| Crystal | Space group | Case | Theory | Result |
|---|---|---|---|---|
| cubic ordered Sn0.75Si0.25C | P-43m | biaxially strained by +2.4% in the (001) plane, cell otherwise fixed | PBE | lowest ω_opt(Γ) (< 0 if imaginary) 136.3 cm-1; orientationally averaged electronic relative permittivity εr,∞ 10.10; polarization-averaged long-wavelength refractive index 3.179 |
| Ga4P2SbAs | Cm | +1.2% biaxial strain in the (001) plane | PBEsol | atomic volume 23.0 Å³ per atom |
| half-Heusler TaFeSb | F-43m | - | PET-OMat-S (machine-learned potential) | atomic volume 17.6 Å³ per atom |
| Ga2AlSb3 | I-4m2 | -1% biaxial strain in the (001) plane | MACE-MPA-0 (machine-learned potential) | E(ε) − E(0) 1.275 meV per atom; average in-plane normal stress (+ tensile, − compressive) -0.691 GPa |